DFT results

* amorphous Ga2O3, Ga atom (bonded to 5 O; 3.58 Å from the defect) at an O vacancy holding one H (charge +1; as H on metal; the missing O was bonded to 3 Ga; nearest metals Ga at 1.9 Å, Ga at 2.0 Å, Ga at 2.4 Å, Ga at 2.8 Å and Ga at 3.6 Å): r2SCAN (remark: such values missed their lab check; a learned potential made the glass; the sign means little, as η is near 1) ⁷¹Ga quadrupole coupling C_Q (eQV_zz/h) -19.6 MHz, asymmetry ηQ of the quadrupole coupling tensor 1
* a-InGaO (In:Ga = 1:1), Ga atom (with a share of the trapped electrons; neighbours O at 1.87, 2.08 and 2.11 Å; nearest metal In at 2.96 Å; 3.32 Å from the defect) at an O vacancy holding one H (charge -1; as H on metal; the missing O was bonded to 3 In and 1 Ga; nearest metals Ga at 1.9 Å, In at 2.4 Å, In at 2.6 Å, In at 2.7 Å and In at 3.1 Å): HSE06 on r2SCAN geometries (remark: such values missed their lab check; a learned potential made the glass; it may ionize in a larger cell; metals trap two of the electrons, and in HSE06 such forms are almost never as stable as charge +1; includes a lasting rearrangement of the glass) ⁷¹Ga quadrupole coupling C_Q (eQV_zz/h) -30.9 MHz, asymmetry ηQ of the quadrupole coupling tensor 0.68
* a-GaZnO (Ga:Zn = 5:1), Ga atom (bonded to 4 O at 1.84 Å), quenched, defect-free, sample ID 5: r2SCAN with semicore states (remark: such values missed their lab check; a learned potential made the glass) ⁷¹Ga quadrupole coupling C_Q (eQV_zz/h) -19.8 MHz
* a-GaZnO (Ga:Zn = 2:1), Ga atom (with a share of the trapped electrons; neighbours O at 1.85, 1.92 and 1.97 Å; nearest metal Ga at 2.37 Å; 1.68 Å from the defect) at an O vacancy (charge 0; the missing O was bonded to 3 Ga; nearest metals Ga at 1.6 Å, Ga at 1.7 Å, Zn at 3.4 Å, Zn at 3.4 Å and Ga at 3.5 Å): LAK on r2SCAN geometries (remark: such values missed their lab check; a learned potential made the glass; includes a lasting rearrangement of the glass) ⁷¹Ga quadrupole coupling C_Q (eQV_zz/h) -27.6 MHz, asymmetry ηQ of the quadrupole coupling tensor 0.05